First-principles data

| compound | case | method | remark | log10 of the zero-point-corrected reverse rate per second (at 125 °C) | log10 of the zero-point-corrected reverse rate per second (at 400 °C) |
|---|---|---|---|---|---|
| a Si dangling bond (backed by two Si and one O) near the interface of SiO2 on Si(001) | 1.2 Å into the Si from interface 1, total charge 0, reaction: Si-H + HF → Si-F + H2 | HSE06 + transition-state theory with a kT/h prefactor | one path at one site in one model; not checked against measurements | -17.7 | -5.0 |
| Si_3≡Si• centre near the interface of SiO2 on Si0.75Ge0.25(001) strained to Si | 0.8 Å into the Si0.75Ge0.25 from interface 2, total charge 0, reaction: Si• + NH3 → Si-NH2 + H | HISS + transition-state theory with a kT/h prefactor | one path at one site in one model; the bonds that change differ from those named; the released atom ends up bonded, not free; the products have a lower arrangement; not checked against measurements | 2.3 | 6.9 |